Computed values

CuAlSi2O6 (C2/c)
functional: r2SCAN
calculated density: 4.04 g/cm3
energy of cohesion: 6.01 eV atom⁻¹

CaMn3O4 (Pm-3m)
functional: r2SCAN+U
calculated density: 4.80 g/cm3
energy relative to competing phases: 33 meV/atom

CsBa<sub>2</sub>Ac<sub>8</sub>Al<sub>7</sub>Ti<sub>2</sub>Ta<sub>2</sub>O<sub>34</sub> (#123)
functional: r2SCAN
calculated density: 7.96 g/cm3
energy relative to competing phases: -2 meV/atom
energy of cohesion: 6.71 eV atom⁻¹

KPd2InGe (P4/nmm)
functional: r2SCAN+rVV10
calculated density: 6.71 g/cm3
energy relative to competing phases: 76 meV/atom
energy of cohesion: 3.70 eV atom⁻¹
N(E<sub>F</sub>): 0.48 per eV per atom

InS (#139)
functional: r2SCAN+rVV10
calculated density: 5.54 g/cm3
energy relative to competing phases: 24 meV/atom
energy of cohesion: 3.53 eV atom⁻¹
experiment: InS (Pnnm): density 5.18 g/cm³

SrPb2NdGaTi3O12 (P1)
functional: r2SCAN
calculated density: 6.82 g/cm3
energy relative to competing phases: 23 meV/atom

Ta<sub>2</sub>Mo<sub>16</sub>H<sub>3</sub>Te<sub>24</sub> (#2)
functional: r2SCAN
calculated density: 7.36 g/cm3
energy relative to competing phases: 19 meV/atom
N(E<sub>F</sub>): 0.38 per eV per atom

Na<sub>2</sub>CdGeS<sub>4</sub> (#82)
functional: r2SCAN+rVV10
calculated density: 3.08 g/cm3
energy relative to competing phases: 20 meV/atom
energy of cohesion: 3.42 eV atom⁻¹

Mg<sub>5</sub>Tl<sub>2</sub>In<sub>12</sub>Si<sub>5</sub>As<sub>4</sub>P<sub>20</sub> (#82)
functional: r2SCAN
calculated density: 4.25 g/cm3
energy relative to competing phases: 29 meV/atom
energy of cohesion: 3.39 eV atom⁻¹

Bi<sub>6</sub>Mo<sub>2</sub>O<sub>15</sub> (#5)
functional: r2SCAN+D4
calculated density: 7.85 g/cm3
energy relative to competing phases: 76 meV/atom
experiment: Bi6Mo2O15 (P2/c): density 7.6 g/cm³ (single crystal)

NaV<sub>2</sub>O<sub>5</sub> (#12)
functional: r2SCAN
calculated density: 3.31 g/cm3
energy relative to competing phases: 10 meV/atom
energy of cohesion: 5.64 eV atom⁻¹
experiment: NaV2O5 (α', Pmn21): density 3.42 g/cm³ (directly measured density)

Hf<sub>3</sub>AlB<sub>4</sub> (#187)
functional: r2SCAN
calculated density: 10.15 g/cm3
energy relative to competing phases: 35 meV/atom
energy of cohesion: 6.82 eV atom⁻¹
N(E<sub>F</sub>): 0.26 per eV per atom

YRhO<sub>3</sub> (#62)
functional: r2SCAN+rVV10
calculated density: 7.04 g/cm3
energy relative to competing phases: -52 meV/atom
energy of cohesion: 6.22 eV atom⁻¹

Ti<sub>10</sub>O<sub>13</sub> (#12)
functional: r2SCAN+U
calculated density: 4.61 g/cm3
energy relative to competing phases: 34 meV/atom

RbSc<sub>2</sub>Hf<sub>4</sub>TiN<sub>8</sub> (#166)
functional: r2SCAN
calculated density: 8.87 g/cm3
energy relative to competing phases: 43 meV/atom
energy of cohesion: 6.67 eV atom⁻¹
N(E<sub>F</sub>): 0.22 per eV per atom

Ga2SbS2 (P-3)
functional: r2SCAN+D4
calculated density: 4.37 g/cm3
energy relative to competing phases: 19 meV/atom